First-principles data

1. the aqueous cleavage of the As-O bond of As(OH)2-OAs(OH)2 (a cluster model of the native oxide of a III-V compound of As) by OH⁻, 3 further explicit waters, etchant at 1 mol/L, associative path: PBE0-D3(BJ)/SMD//B3LYP-D4 (remark: this method missed its lab check; the change with temperature is unreliable) log10 of the Eyring rate constant per bond (s⁻¹) at 80 °C and 1 M etchant 5.2
2. aqueous cleavage of the Si-Si bond of SiF-Si across the dimer of a nine-atom cage cut from Si(100) and capped with H (a cluster model of silicon) by water, 3 further explicit waters, in pure water, associative path: r²SCAN-D4/SMD//B3LYP-D4 (remark: this method missed its lab check; the change with temperature is unreliable) common logarithm of the transition-state theory (TST) rate per bond per second in pure water at 80 °C 1.8, common logarithm of the transition-state theory (TST) rate per bond per second in pure water at 160 °C 2.2
3. hydrolysis of the Si–Ge bond in the SiGe cluster model Si(GeH3)(OH)2-GeH3 by H2O in aqueous solution, 3 further explicit waters, in pure water, associative path: DLPNO-CCSD(T)/CBS//B3LYP-D4 plus ωB97M-V/SMD solvation (remark: this method missed its lab check; ωB97M-V's barriers for Ge and SiGe are far above those from measured etch rates) common logarithm of the transition-state theory (TST) rate per bond per second in pure water at 25 °C -1.8
4. the aqueous cleavage of the Si-Ge bond of Si(GeH3)(OH)2-GeH3 (a cluster model of SiGe) by HF2⁻, 6 further explicit waters, etchant at 1 mol/L, associative path: ωB97M-V/C-PCM//B3LYP-D4 (remark: this method missed its lab check; the change with temperature is unreliable; ωB97M-V's barriers for Ge and SiGe are far above those from measured etch rates) log10 of the Eyring rate constant per bond (s⁻¹) at 80 °C and 1 M etchant 4.5
5. aqueous Si-Si bond oxidation by H2O2 with added NH3 in the SiF3-SiH3 cluster used to model silicon, 3 further explicit waters, etchant at 1 mol/L, its parts already together, multistep oxidation: r²SCAN-D4/SMD//B3LYP-D4 (remark: this method missed its lab check; the change with temperature is unreliable; a deeper minimum may come first, from which it would be higher) lg(k/s⁻¹) per bond from Eyring theory at 80 °C and c(preassociated etchant) = 1 mol/L 7.0
6. the aqueous cleavage of the Si-O bond of Si(OH)2-O in the ring Si(OH)2O(SiH2O)4 (a cluster model of SiO2) by HF with H3PO4, 3 further explicit waters, etchant at 1 mol/L, its parts already together, associative path: r²SCAN-D4/SMD//B3LYP-D4 (remark: this method missed its lab check; the change with temperature is unreliable) lg(k/s⁻¹) per bond from Eyring theory at 80 °C and c(preassociated etchant) = 1 mol/L 5.7, lg(k/s⁻¹) per bond from Eyring theory at 160 °C and c(preassociated etchant) = 1 mol/L 5.0
7. aqueous cleavage of the Sn-O bond of Sn(CH3)(OH)2-OSn(OH)2CH3 (a cluster model of a tin-oxo resist) by water, 3 further explicit waters, in pure water, hydrolysis: r²SCAN-D4/SMD//B3LYP-D4 (remark: this method missed its lab check; the change with temperature is unreliable; the metal has fewer neighbors than in many solids, so may react far more easily than its film; the metal may hold too few waters; ωB97M-V's barriers on metals are below measured ones; forms with a further bridge, which can be much lower, were left out) common logarithm of the transition-state theory (TST) rate per bond per second in pure water at 80 °C 10.2, common logarithm of the transition-state theory (TST) rate per bond per second in pure water at 160 °C 10.7
8. aqueous oxidation of the Si-H bond of SiH3-H by H2O2 with F⁻, 3 further explicit waters, etchant at 1 mol/L, its parts already together, multistep oxidation: DLPNO-CCSD(T)/CBS//B3LYP-D4 plus ωB97M-V/SMD solvation (remark: this method missed its lab check; the change with temperature is unreliable) lg(k/s⁻¹) per bond from Eyring theory at 80 °C and c(preassociated etchant) = 1 mol/L -5.7